{"compound": "a-Si₃N₄ with an areal density of 4.3 per nm² for NH₂ and 4.3 per nm² for NH", "system": "reaction MoOF4 → MoOF3* + F*, 1.16 nm² cell", "method": "r2SCAN+rVV10", "remark": "its edge-sharing tetrahedra may be unusually reactive; one patch of a glass that a learned potential made; other bonds change too; the slab has a lower form", "F-Si distance of the bond formed in the reaction, in the product geometry [Å]": 1.61}